ZrTaC2 in P4/nmm; MACE-MPA-0 (machine-learned potential); mean atomic volume 12.1 A^3/atom
Co2FeIn in Immm; GGA-PBEsol; bulk modulus B<sub>0</sub> 186 GPa
lithium ytterbium oxide, (001) slab, ~7 Å thick, outermost Yb replaced by Fe; r²SCAN (remark: 4f moments left out); magnetization M 0.83 μB/atom
trigonal HfTiP in #157, point defect Mn<sub>Hf</sub>, site fraction 1/9; HSE; density of states within about 0.4 eV of the Fermi energy 0.491 states/eV per atom; DOS spin polarization near E<sub>F</sub> -1.10 %; net spin magnetic moment per cell 3.902 Bohr magnetons; max. atomic spin moment m<sub>s</sub> 4.193 Bohr magnetons
monoclinic ordered Ti<sub>4</sub>Al<sub>1.5</sub>Ga<sub>1.5</sub> in #12; HSE; formation energy per atom -0.44 eV/atom
orthorhombic BaMo<sub>2</sub>F<sub>8</sub> in #71, (0 1 0)-oriented surface, t<sub>film</sub> = 8.3 Å; HSE (remark: not the ground state); specific surface energy 0.06 J m-2
orthorhombic Y<sub>3</sub>LuN<sub>2</sub>Bi<sub>2</sub> in #74; r²SCAN; mean atomic volume 23.1 A^3/atom
orthorhombic ordered CdS<sub>0.4</sub>Se<sub>0.6</sub> in #44; HSE; mean atomic volume 27.6 A^3/atom
monoclinic Ba<sub>2</sub>AlSiP in #11; GGA-PBEsol; bulk modulus B<sub>0</sub> 27 GPa
Sc4AgIn2Ga in R-3m, (10-10) surface, 7.0 Å film; PET-OMAD-S (machine-learned potential); specific surface energy 1.26 J m-2
LaAuSi in P63mc, neutral Au-on-Si antisite, 24-atom cell, from the pure elements; HSE (remark: doubtful: it includes the strain energy of another functional's geometry); ΔE<sub>f</sub> 0.82 eV
HfTe2 in P63mc, neutral O interstitial, 24-atom cell; rVV10; density of states within about 0.4 eV of the Fermi energy 0.199 states/eV per atom
SbSeS in Cm; rVV10; mean atomic volume 26.6 A^3/atom
orthorhombic RhCoNi<sub>4</sub>Al<sub>6</sub> in #25, point defect Au<sub>Ni</sub> (site 4 of 4), site fraction 1/8; HSE12s; density of states within about 0.4 eV of the Fermi energy 0.214 states/eV per atom; DOS spin polarization near E<sub>F</sub> 3.79 %; net spin magnetic moment per cell 5.485 Bohr magnetons; max. atomic spin moment m<sub>s</sub> 1.710 Bohr magnetons
monoclinic Ca<sub>3</sub>LaPt<sub>2</sub>Si<sub>2</sub> in #6; GGA-PBEsol; formation energy per atom -0.80 eV/atom
CaTiN2 in Pmmn, (100) surface, 3.6 Å film; HISS; IP 4.17 eV
orthorhombic La<sub>6</sub>Ag<sub>5</sub>Al in #65; PET-MAD-S 1.6 (machine-learned potential) (remark: without LO-TO splitting); highest optical phonon frequency at Γ 204 cm⁻¹
monoclinic Ti<sub>3</sub>Bi in #5, point defect Bi<sub>Ti</sub><sup>×</sup> (14-fold site), 32 atoms per supercell; r²SCAN; average outward relaxation of the first-neighbor shell around the defect 0.077 Å; maximum host-atom displacement 0.398 Å
monoclinic In<sub>8</sub>Sn<sub>3</sub> in #12, (1 0 0)-oriented surface, t<sub>film</sub> = 5.1 Å; r²SCAN; specific surface energy 0.35 J m-2
rhombohedral Ba<sub>2</sub>NiCu in #160, point defect v<sub>Cu</sub><sup>×</sup>, 28 atoms per supercell; r²SCAN; average outward relaxation of the first-neighbor shell around the defect 0.338 Å; maximum host-atom displacement 0.338 Å
tetragonal RuPt<sub>12</sub>Pd<sub>3</sub> in #123; WC; density of states within about 0.4 eV of the Fermi energy 1.516 states/eV per atom
cubic Ca<sub>3</sub>SbBr<sub>3</sub> in #221, point defect Sb<sub>Br</sub><sup>×</sup>, 28-atom cell, μ<sub>i</sub> = μ<sub>i</sub>(pure element); GGA-PBEsol; ΔE<sub>f</sub> 4.34 eV
MgHf2Ni2 in P4/mbm; r2SCAN+rVV10; formation energy per atom -0.36 eV/atom
rhombohedral InTeS<sub>2</sub> in #166, (11-20)-oriented surface, t<sub>film</sub> = 5.7 Å; HSE (remark: doubtful: it includes the strain energy of another functional's geometry); specific surface energy 0.32 J m-2